Task: estimate the rSCAN result for Cl6KRbSr2 (Cmmm, #65) (remark: doubtful: it includes the strain energy of another functional's geometry).
Answer: energy of mixing from RbSrCl3 and KSrCl3 in the P4/mbm structure 0.556 meV/atom